Simulation summary

1. ScTi5W2Zn4 (I4/mmm): PET-OMat-S (machine-learned potential) formation energy -0.18 eV per atom
2. PdIr7Si4 (#121): PET-OMat-S (machine-learned potential) formation energy -0.51 eV per atom
3. InCdF3 (Pm-3m): LDA formation energy -2.01 eV per atom
4. BaHfBi2O8 (#12): PBEsol formation energy -1.75 eV per atom
5. CaMgLaAg (#99): r2SCAN formation energy -0.18 eV per atom
6. BaRaTe6 (P-4): PBEsol+SOC formation energy -0.89 eV per atom
7. PtSe (#160): PBEsol formation energy -0.16 eV per atom
8. Zn2ZrO4 (#55): LDA (remark: doubtful: it includes the strain energy of another functional's geometry) formation energy -2.53 eV per atom
9. Y4GaPS2 (#10): r2SCAN formation energy -1.81 eV per atom
10. WMoRuPt (#47): PET-OMAD-S (machine-learned potential) formation energy -0.17 eV per atom
11. YScN2 (#12): r²SCAN+SOC formation energy -2.01 eV per atom
12. CLYC (cesium lithium yttrium chloride): PET-OMat-S (machine-learned potential) formation energy -2.32 eV per atom
13. Al4PBiSb2 (#115): r2SCAN formation energy -0.26 eV per atom
14. Hf3ScTa4Ga4 (#107): PET-OMat-S (machine-learned potential) formation energy -0.34 eV per atom
15. InAl3P2Sb2 (#5): LDA formation energy -0.33 eV per atom
16. CaRu3B2 (P6/mmm): SevenNet-l3i5 (machine-learned potential) formation energy -0.34 eV per atom
17. IrCuAl4 (#12): MACE-MPA-0 (machine-learned potential) formation energy -0.39 eV per atom
18. RuNiGe2 (P4/mmm): HSE06 formation energy -0.20 eV per atom
19. Zn2SnTeSe3 (#8): r2SCAN formation energy -0.57 eV per atom
20. Ba3In4O9 (R32): r2SCAN formation energy -2.24 eV per atom
21. LuScIn2N4 (Cmmm): HSE06 formation energy -0.82 eV per atom
22. ordered Ge0.5Si0.5O2 (#9): r2SCAN formation energy -2.36 eV per atom
23. In4GaAs4Sb (#160): PBEsol formation energy -0.15 eV per atom
24. Ag2Cu2Al5In3 (#42): HSE06 formation energy -0.01 eV per atom